DFT results

Crystal, Space group, System, Functional, Remark, Result, experiment
ordered Ta0.5Nb0.5Mo, Cmm2, -, MACE-MPA-0 (machine-learned potential), -, bulk modulus 260 GPa, -
LiSbS2, Pmmm, P = 4 GPa, LDA, -, density of states within about 0.2 eV of the Fermi level 0.363 states/eV per atom; mean Fermi velocity 5.415 10⁵ m/s, -
YbReMnSb2 (ytterbium rhenium manganese antimonide), P3m1, -, PBE, -, volume 23.1 Å³ per atom, -
KTiSe2 (potassium titanium selenide), R3m, -, PBEsol, -, lattice constant a 3.740 Å; lattice constant c 22.90 Å; density 4.399 g/cm³; mean distance to the nearest neighbour 2.747 Å, -
ordered In0.8Ga0.2As, R3m, -, MACE-MPA-0 (machine-learned potential), -, shear modulus (Hill average) 21.58 GPa; Young's modulus (Hill average) 56.96 GPa; elastic constant C11 87.51 GPa; elastic constant C12 37.89 GPa; elastic constant C13 31.66 GPa; elastic constant C33 96.90 GPa, -
TiNbGe2Si2, C2, (100) in-plane biaxial strain of -1.6%, PBE, -, longest distance from Ge to its first shell of neighbours 3.306 Å; strain normal to the (100) plane 0.715 %, -
ordered MoS0.25Se1.75, Pm, uniaxial strain ∥ [100]: +1%, PBE0@PBE, -, calculated band gap 1.98 eV, -
zirconium diselenide, Pca21, -, PBE+D3(BJ), -, lattice constant a 6.690 Å; lattice constant b 6.340 Å; lattice constant c 6.384 Å; density 6.112 g/cm³; mean distance to the nearest neighbour 2.640 Å; shortest distance from Zr to another atom 2.588 Å, ZrSe2 (P-3m1): density 5.47 g/cm³
Li2NiCuO4 (lithium nickel copper oxide), Imma, -, PBEsol, -, formation energy -1.26 eV per atom, -
ordered Hg0.5Zn0.5Te, P3m1, uniaxial strain ∥ [0001]: +0.5%, PBEsol, -, "energy relative to the unstrained cell 0.127 meV/atom; uniaxial stress, positive in tension 0.343 GPa", -
MgGeO3, R32, at 2 GPa, PBE, -, lowest optical phonon at the zone centre (negative if imaginary) 206.2 cm⁻¹; mean electronic relative permittivity 3.835; long-wavelength refractive index (mean over directions) 1.958; birefringence (extraordinary less ordinary index) 0.041, "MgGeO3 (phase not stated) at ambient pressure: refractive index 1.741 (at 589 nm, least principal value)"
PrNi2Sb2 (praseodymium nickel antimonide), I4/mmm, -, PBE, not the ground state, lattice constant a 4.358 Å; lattice constant c 10.85 Å; density 8.092 g/cm³; mean distance to the nearest neighbour 2.690 Å, -
AlGaAs2, Cm, Cm order with 50% unlike pairs, PBEsol, -, energy relative to the Cm order with 44% unlike pairs 0.230 meV/atom, -
GaS, -, "sheet, on the lattice of GaSe", CHGNet 0.3.0+D3(BJ) (machine-learned potential), -, lowest optical phonon at the zone centre (negative if imaginary) -28.61 cm⁻¹, -
SiGe, R3m, -, PBEsol, -, hole mass (harmonic mean over directions) 0.175 m_e, -
WSeTe, P63mc, uniaxial strain ∥ [11-20]: +2%, PBE+D3(BJ), -, lowest optical phonon at the zone centre (negative if imaginary) 26.64 cm⁻¹, -